Calculations on antimony substituting for silicon (site 4 of 5) in TiSiC2 (space group No. 8) (10% Sb) with r2SCAN+D3(BJ) yield a net magnetic moment of the simulation cell (spin only) of 0.980 μ_B and a maximum site-projected spin moment of 0.126 μ_B.
With GGA-PBEsol, we obtain for a neutral Al vacancy (5-fold site) in YAl3O6 (space group C2/m) (30-atom cell) a net magnetic moment of the simulation cell (spin only) of 3 μ_B and a maximum site-projected spin moment of 0.637 μ_B.
With GGA-PBE, we obtain for silicon substituting for phosphorus (next to 1 B) in Al3B2P2As3 (space group No. 160) (1 in 6) (remark: doubtful) a net magnetic moment of the simulation cell (spin only) of 0.197 μ_B and a maximum site-projected spin moment of 0.023 μ_B.
With PBE+U, we obtain for a neutral lithium vacancy in ordered Na0.75Li0.25I (space group No. 215) (32-atom cell) a net magnetic moment of the simulation cell (spin only) of 0.996 μ_B and a maximum site-projected spin moment of 0.120 μ_B.
With GGA-PBEsol, we obtain for Co substituting for Fe in epsilon-FeSi (space group P213) (12.5% Co) (remark: doubtful) a net magnetic moment of the simulation cell (spin only) of 1.003 μ_B.
Calculations on a neutral nitrogen vacancy (next to 1 Al and 3 Ga) in Ga3ScAl2N6 (space group No. 157) (36-atom cell) with GGA-PBE (remark: doubtful) yield a net magnetic moment of the simulation cell (spin only) of 0.076 μ_B and a maximum site-projected spin moment of 0.009 μ_B.
With r²SCAN, we obtain for a neutral oxygen vacancy in cubic double perovskite Ba2NaOsO6 (30-atom cell) a net magnetic moment of the simulation cell (spin only) of 5 μ_B and a maximum site-projected spin moment of 0.696 μ_B.
With WC, we obtain for zinc substituting for cobalt in AgCoO2 (space group No. 194) (25% Zn) (remark: doubtful) a net magnetic moment of the simulation cell (spin only) of 0.982 μ_B and a maximum site-projected spin moment of 0.297 μ_B.
Calculations on Ag substituting for Mg in MgZn2O3 (space group P31m) (1 in 6) with GGA-PBEsol yield a net magnetic moment of the simulation cell (spin only) of 0.999 μ_B and a maximum site-projected spin moment of 0.280 μ_B.
Calculations on a neutral selenium vacancy (site 4 of 6) in a sheet of BiSb3Se6 (20-atom cell) with GGA-PBE yield a net magnetic moment of the simulation cell (spin only) of 0.000 μ_B and a maximum site-projected spin moment of 0.000 μ_B.
Calculations on Ta substituting for Mo (next to 2 S, 1 Se and 3 Te) in a sheet of Mo4SeS3Te4 (1 in 16) with r²SCAN yield a net magnetic moment of the simulation cell (spin only) of 1 μ_B and a maximum site-projected spin moment of 0.137 μ_B.
With MS2, we obtain for nitrogen substituting for oxygen (next to 1 Hf, 1 Ti and 1 V) in Hf2TiVO8 (space group No. 8) (12.5% N) a net magnetic moment of the simulation cell (spin only) of 0.000 μ_B and a maximum site-projected spin moment of 0.000 μ_B.